Simulation summary

compound & symmetry & method & result & experiment \\
\hline
Ti3TaSn2C3 & P21/m & r²SCAN & mass density 7.82 g/cc; cohesive energy (E_coh) 6.43 eV per atom; N(EF) 0.343 per eV per atom & - \\
ThAsI & Pnma & r2SCAN+rVV10 & mass density 7.24 g/cc; ΔE vs. competing phases 173 meV/atom; cohesive energy (E_coh) 4.95 eV per atom & - \\
ZnBeO2 & I-42d & r²SCAN & mass density 4.91 g/cc; ΔE vs. competing phases 43 meV/atom; cohesive energy (E_coh) 4.98 eV per atom & - \\
Ag6BiO8(CO3) & Cc & r²SCAN & mass density 6.96 g/cc; ΔE vs. competing phases 26 meV/atom; cohesive energy (E_coh) 3.57 eV per atom; N(EF) 0.49 per eV per atom & - \\
As2O3 & R-3c & r²SCAN & mass density 3.65 g/cc; ΔE vs. competing phases 66 meV/atom; cohesive energy (E_coh) 4.05 eV per atom & As2O3 (amorphous): density = 3.702 g/cm³; As2O3 (arsenolite, Fd-3m): cohesive energy = 4.1007 eV per atom (0 K) \\
KS9 & C2 & r2SCAN+rVV10 & mass density 1.94 g/cc; ΔE vs. competing phases 35 meV/atom; cohesive energy (E_coh) 3.08 eV per atom & - \\
Li3AlGeO5 & Pna21 & r²SCAN & mass density 3.22 g/cc; ΔE vs. competing phases -1 meV/atom; cohesive energy (E_coh) 5.11 eV per atom & - \\
LiCdAlTe3 & C222 & r2SCAN+rVV10 & mass density 4.72 g/cc; ΔE vs. competing phases 11 meV/atom; cohesive energy (E_coh) 3.08 eV per atom & - \\
CaCd5As2Cl6 & P-3m1 & r2SCAN+rVV10 & mass density 4.20 g/cc; ΔE vs. competing phases 8 meV/atom; cohesive energy (E_coh) 2.89 eV per atom & - \\
Nb3Fe3Al2 & C2/c & r²SCAN & mass density 7.10 g/cc; ΔE vs. competing phases 35 meV/atom; cohesive energy (E_coh) 5.28 eV per atom; N(EF) 0.80 per eV per atom & - \\
CdIn2GeP4 & I-42m & r2SCAN+rVV10 & mass density 4.69 g/cc; ΔE vs. competing phases 6 meV/atom; cohesive energy (E_coh) 3.36 eV per atom & - \\
BeCO3 & P4122 & r²SCAN & mass density 2.27 g/cc; ΔE vs. competing phases -50 meV/atom; cohesive energy (E_coh) 6.05 eV per atom & - \\
Gd10Lu3Sc3O24 & P-1 & r²SCAN & mass density 7.43 g/cc; ΔE vs. competing phases 12 meV/atom; cohesive energy (E_coh) 7.10 eV per atom & - \\
La3Zn3HfTaO12 & Ia-3 & r²SCAN & mass density 7.16 g/cc; cohesive energy (E_coh) 6.33 eV per atom & - \\
ordered Cd0.25Zn0.75Te0.25Se0.75 & R3m & r2SCAN+rVV10 & mass density 5.53 g/cc; cohesive energy (E_coh) 2.83 eV per atom & - \\
Zr5Cd2PbB8 & P3m1 & r²SCAN & mass density 7.47 g/cc; ΔE vs. competing phases 40 meV/atom; cohesive energy (E_coh) 5.99 eV per atom; N(EF) 0.17 per eV per atom & - \\
KLa2AgTe4 & P21/c & r2SCAN+rVV10 & mass density 5.40 g/cc; ΔE vs. competing phases 33 meV/atom; cohesive energy (E_coh) 4.26 eV per atom & - \\
BaCu2O4 & Pnma & GGA-PBEsol & mass density 5.06 g/cc; ΔE vs. competing phases 32 meV/atom & - \\
ThRu2P2 & Pnma & r²SCAN & mass density 10.03 g/cc; ΔE vs. competing phases -32 meV/atom; cohesive energy (E_coh) 6.20 eV per atom & - \\
Cs15Na5CoMo9O40 & P1 & r2SCAN+U & mass density 4.28 g/cc; ΔE vs. competing phases 30 meV/atom & - \\
ordered Na0.4Li0.6FeO2 & Pmmn & r2SCAN+U+rVV10 & mass density 4.37 g/cc & - \\
Ba4Bi2Se & I-42d & r2SCAN+rVV10 & mass density 6.18 g/cc; ΔE vs. competing phases -3 meV/atom; cohesive energy (E_coh) 3.90 eV per atom & - \\
Nb2O5 & C2 & r²SCAN & mass density 4.50 g/cc; cohesive energy (E_coh) 6.70 eV per atom & Nb2O5 (phase not stated): density = 4.55 g/cm³, cohesive energy = 6.85 eV per atom (atomization enthalpy at 298 K, from measured heats, thermochemical cycle) \\
RbNb4O10 & P-1 & r²SCAN & mass density 4.00 g/cc; ΔE vs. competing phases 29 meV/atom; cohesive energy (E_coh) 6.47 eV per atom; N(EF) 0.15 per eV per atom & - \\
Ga2HfO5 & Cmcm & r²SCAN & mass density 6.89 g/cc; ΔE vs. competing phases 90 meV/atom; cohesive energy (E_coh) 5.91 eV per atom & - \\
YbAgSn & P-6m2 & r²SCAN & mass density 9.30 g/cc; ΔE vs. competing phases -54 meV/atom; cohesive energy (E_coh) 3.30 eV per atom; N(EF) 0.82 per eV per atom & - \\
Li3VO4 & Pmn21 & r2SCAN+rVV10 & mass density 2.73 g/cc; ΔE vs. competing phases -147 meV/atom; cohesive energy (E_coh) 5.22 eV per atom & - \\
Rh2SnTe & P21 & r2SCAN+rVV10 & mass density 10.24 g/cc; ΔE vs. competing phases 218 meV/atom; cohesive energy (E_coh) 4.67 eV per atom; N(EF) 0.41 per eV per atom & - \\
LuScPd & P-62m & r²SCAN & mass density 8.22 g/cc; ΔE vs. competing phases 27 meV/atom; cohesive energy (E_coh) 4.80 eV per atom; N(EF) 1.13 per eV per atom & - \\
CdZnBe3S5 & P1 & r2SCAN+rVV10 & mass density 3.55 g/cc; ΔE vs. competing phases 35 meV/atom; cohesive energy (E_coh) 4.06 eV per atom & - \\
Sc4C2SbHF & R3m & r²SCAN & mass density 4.43 g/cc; cohesive energy (E_coh) 5.44 eV per atom; N(EF) 0.195 per eV per atom & - \\
AgZnF4 & P42/m & r²SCAN & mass density 5.13 g/cc; ΔE vs. competing phases 49 meV/atom; cohesive energy (E_coh) 3.22 eV per atom & - \\